First-principles data

- Mg2SiO4 (P-3m1), +2% uniaxial strain along [0001]: PBE+D3(BJ) calculated band-gap energy 4.61 eV [measured: unstrained Mg2SiO4 (forsterite, Pnma): band gap = 8.7 eV (300 K, normal-incidence specular reflectance)]
- mitrofanovite Pt3Te4, -0.8% (0001) biaxial strain: LDA N(E) within ~0.2 eV of EF 0.326 states/eV per atom, energy difference ΔE with respect to the unstrained lattice 1.529 meV atom⁻¹, avg. in-plane stress (+ = tension) -1.318 GPa
- trigonal Na6S5O (P31m): RPBE directionally averaged hole effective mass (harmonic mean) 2.374 mₑ
- MoSiC2 (P-4m2), +2% biaxial strain in the (001) plane: GGA-PBE (remark: doubtful) energy difference ΔE with respect to the unstrained lattice 8.106 meV atom⁻¹
- CoCu (Cmmm): r²SCAN N(E) within ~0.2 eV of EF 0.638 states/eV per atom, average band velocity magnitude at EF 4.523 10⁵ m/s, spin polarisation near the Fermi level -57.40 %, largest local magnetic moment (spin contribution) 1.875 μB
- hexagonal InBNAs (P-6m2): PBE+D3(BJ) formation energy 0.50 eV/atom
- InGaTe2 (I222), +1.2% biaxial strain in the (001) plane: GGA-PBEsol calculated band-gap energy 0.00 eV
- trigonal AlYIn2O6 (P3m1), at 9 gigapascals: HSE06@PBE calculated band-gap energy 3.38 eV
- rhombohedral Pb3HgTe4 (R3m): rev-vdW-DF2 volume 43.1 Å³ per atom
- cubic CdCuAl4O8 (F-43m), +2% biaxial strain in (001), no Poisson relaxation: vdW-DF (remark: doubtful) N(E) within ~0.4 eV of EF 0.250 states/eV per atom, spin polarisation near the Fermi level -70.89 %
- tetragonal MnFePd (I4mm): GGA-PBE net spin moment 0.00 μB/atom
- ZrTiNb2N4 (C2/m), -1% uniaxial strain along [100]: MACE-MPA-0 (machine-learned potential) volume 11.0 Å³ per atom